{"formula": "Cr impurity at the (11-24) symmetric tilt boundary with [1-100] tilt axis in hexagonal close-packed Ru", "case": "Ru substitutional site, 1.8 Å off the boundary plane, 1 solute/0.65 nm²", "xc": "DFT-r2SCAN", "remark": "this method missed its lab check", "segregation energy from a substitutional site in bulk Ru (negative if bound) [eV]": -0.03}
{"formula": "interstitial H in amorphous In-Ge oxide (In:Ge = 5:1)", "case": "mean over sites", "xc": "r2SCAN + transition-state theory", "remark": "a learned potential made the glass; not checked against measurements; in r2SCAN it would probably ionise first at some sites", "log10 of the lowest-barrier hop's rate per second (charge -1, H moves among the metals, at 100 °C)": 3.3, "log10 of the lowest-barrier hop's rate per second (charge -1, H moves among the metals, at 250 °C)": 6.1, "log10 of the lowest-barrier hop's rate per second (charge -1, H moves among the metals, at 400 °C)": 7.7}
{"formula": "hexagonal lanthanum(III) oxide", "sg": "No. 164", "case": "F(O)-Zr(La), charge +1, spin 1/2, on the O site with 6 La at a mean 2.73 Å, about C1 symmetry, nucleus: O with 1 Zr at 2.16 Å and 3 La at 2.49 to 2.64 Å, 2.16 Å from the atom with the most spin", "xc": "r2SCAN on HSE06 geometries", "quadrupole coupling eQVzz/h of ¹⁷O [MHz]": -0.69, "net spin on the atom (in its Voronoi cell) [electrons]": 0.019}
{"formula": "zinc(II) selenide (ZnSe)", "sg": "No. 216", "case": "substitutional Fe on the Zn site at the Se-core 30° Shockley partial, b = 1/6⟨112⟩, ξ ∥ ⟨110⟩, slip plane (111), lowest-energy core configuration found, one defect every 16.0 Å along the line", "xc": "DFT-r2SCAN", "distance from Fe to its nearest atom (in the bulk, charge 0) [Å]": 2.46, "Löwdin charge of Fe (in the bulk, charge 0) [e]": 1.00, "Hirshfeld moment of Fe (in the bulk, charge 0) [μB]": 3.48, "relaxation volume (in the bulk, charge 0) [Å³]": 0.8}
{"formula": "elementary step SiH2I2* → SiHI2* + H* on RuSi(110) (CsCl structure, Ru/Si termination) precovered with 5.1 I nm⁻²", "case": "slab cell with a surface area of 0.97 nm²", "xc": "harmonic transition-state theory on RPBE//rev-vdW-DF2", "remark": "the reactant is unbound in this method, so this means little", "log10 of the forward rate constant in s⁻¹ (200 °C)": 3.8, "log10 of the forward rate constant in s⁻¹ (300 °C)": 5.4, "log10 of the forward rate constant in s⁻¹ (400 °C)": 6.5}
{"formula": "reaction Ni(iPr-amd)2* → Ni(CH3CH(CH2)NC(CH3)NCH(CH3)CH3)(iPr-amd)* + H* on Al/Ni-terminated NiAl(110) precovered with 21.9 Ni per nm²", "case": "1.64 nm² cell, iPr-amd: N,N'-diisopropylacetamidinate", "xc": "rev-vdW-DF2", "remark": "this method missed its lab check on clean surfaces' barriers; the barrier may be far too high, as the path may not begin at the reactant's lowest pose; the surface itself rearranges; the program warned about an electronic state; the clean surface was searched harder than the layer; it binds differently on the clean surface", "energy of the transition state less that on the clean surface, both relative to the gas [eV]": -2.24}
{"formula": "CF2 on 1 ML F-capped Si(111) (one F atop each top Si)", "case": "0.87 intact molecules per nm²", "xc": "r2SCAN+rVV10", "remark": "not checked against measurements; an idealized termination; at best metastable, as a reacted form is lower in r2SCAN+rVV10", "adsorption energy (negative if bound) [eV]": -0.24}
{"formula": "the aqueous equilibrium [Ni(CH2N5)2(H2O)4] ⇌ [Ni(CH2N5)2(OH)(H2O)3]⁻ + H⁺", "case": "ligand, in any protonation state: 5-aminotetrazolate", "xc": "ωB97M-V/C-PCM//B3LYP-D4 with no outer waters and a literature proton hydration energy", "remark": "the same calculation in ωB97M-V/SMD missed its lab check; a species may have a lower form", "pKa at 25 °C": 12.0}